Computed values

| Compound | Symmetry | Method | Result |
|---|---|---|---|
| BaV₂SiO₈ | P3̄ | DFT-r2SCAN | rms displacement of O along c at 298 K 0.102 angstrom; O RMS displacement ⊥ c at 298 K 0.100 angstrom |
| FeRuTe₄ | P2/m | DFT-r2SCAN | rms displacement of Te along the a axis at 298 K 0.062 angstrom; root-mean-square displacement of tellurium atoms along b at 298 K 0.065 angstrom; rms displacement of Te along c at 298 K 0.061 angstrom |
| Ho2Si2O7 | Pnma | DFT-r2SCAN | rms displacement of Ho along the a axis at 298 K 0.064 angstrom; root-mean-square displacement of holmium atoms along b at 298 K 0.062 angstrom; rms displacement of Ho along c at 298 K 0.070 angstrom; rms displacement of Si along the a axis at 298 K 0.063 angstrom; root-mean-square displacement of silicon atoms along b at 298 K 0.064 angstrom; rms displacement of Si along c at 298 K 0.060 angstrom |
| Mn₃In₂Cl₈ | C2/m | r²SCAN+U+rVV10 | rms displacement of Mn along the a axis at 298 K 0.180 angstrom; root-mean-square displacement of manganese atoms along b at 298 K 0.141 angstrom; rms displacement of Mn along c at 298 K 0.137 angstrom; rms displacement of In along the a axis at 298 K 0.200 angstrom; root-mean-square displacement of indium atoms along b at 298 K 0.208 angstrom; rms displacement of In along c at 298 K 0.197 angstrom |
| KCu(CO₃)F | Pmc2₁ | DFT-r2SCAN | rms displacement of C along the a axis at 298 K 0.105 angstrom; root-mean-square displacement of carbon atoms along b at 298 K 0.102 angstrom; rms displacement of C along c at 298 K 0.084 angstrom; rms displacement of O along the a axis at 298 K 0.145 angstrom; root-mean-square displacement of oxygen atoms along b at 298 K 0.111 angstrom; rms displacement of O along c at 298 K 0.093 angstrom |
| Nd₂O₂(CN₂) | P3̄m1 | DFT-r2SCAN | rms displacement of Nd along c at 298 K 0.075 angstrom; Nd RMS displacement ⊥ c at 298 K 0.072 angstrom; rms displacement of C along c at 298 K 0.080 angstrom; C RMS displacement ⊥ c at 298 K 0.092 angstrom; rms displacement of O along c at 298 K 0.087 angstrom; O RMS displacement ⊥ c at 298 K 0.082 angstrom |
| CrVO₃ | R3̄ | r²SCAN+U | rms displacement of Cr along c at 298 K 0.053 angstrom; Cr RMS displacement ⊥ c at 298 K 0.053 angstrom; rms displacement of V along c at 298 K 0.057 angstrom; V RMS displacement ⊥ c at 298 K 0.054 angstrom; rms displacement of O along c at 298 K 0.067 angstrom; O RMS displacement ⊥ c at 298 K 0.064 angstrom |
| CrP | Pnma | DFT-r2SCAN | rms displacement of Cr along the a axis at 298 K 0.060 angstrom; root-mean-square displacement of chromium atoms along b at 298 K 0.064 angstrom; rms displacement of Cr along c at 298 K 0.065 angstrom; rms displacement of P along the a axis at 298 K 0.071 angstrom; root-mean-square displacement of phosphorus atoms along b at 298 K 0.066 angstrom; rms displacement of P along c at 298 K 0.064 angstrom |
| CoAl₂Cl₈ | C2/c | r²SCAN+U+rVV10 | rms displacement of Co along the a axis at 298 K 0.154 angstrom; root-mean-square displacement of cobalt atoms along b at 298 K 0.152 angstrom; rms displacement of Co along c at 298 K 0.119 angstrom; rms displacement of Al along the a axis at 298 K 0.143 angstrom; root-mean-square displacement of aluminum atoms along b at 298 K 0.154 angstrom; rms displacement of Al along c at 298 K 0.120 angstrom |
| MgZn₂As₂ | P3̄m1 | DFT-r2SCAN | rms displacement of Mg along c at 298 K 0.128 angstrom; Mg RMS displacement ⊥ c at 298 K 0.133 angstrom; rms displacement of Zn along c at 298 K 0.123 angstrom; Zn RMS displacement ⊥ c at 298 K 0.107 angstrom; rms displacement of As along c at 298 K 0.100 angstrom; As RMS displacement ⊥ c at 298 K 0.094 angstrom |
| Ru₃Al₂B₂ | Cmmm | DFT-r2SCAN | rms displacement of B along the a axis at 298 K 0.063 angstrom; root-mean-square displacement of boron atoms along b at 298 K 0.074 angstrom; rms displacement of B along c at 298 K 0.077 angstrom |
| high-pressure clinoenstatite (MgSiO₃) | - | DFT-r2SCAN | rms displacement of O along the a axis at 298 K 0.071 angstrom; root-mean-square displacement of oxygen atoms along b at 298 K 0.073 angstrom; rms displacement of O along c at 298 K 0.069 angstrom |